HSE06 gives Sc_Hf-Si_Hf in o-HfO2 [No. 29] (charge 0, spin 1/2, about C1 symmetry, nucleus: Hf with 7 O at 2.05 to 2.37 Å, 3.57 Å from the atom with the most spin) (remark: a lower, rearranged state exists; the electron may be partly the host's own; the isotropic part lacks core polarization) a Hf-177 isotropic HFCC of -4.07 MHz and a ¹⁷⁷Hf anisotropic hyperfine parameter b (A∥ = a + 2b) of 0.13 MHz.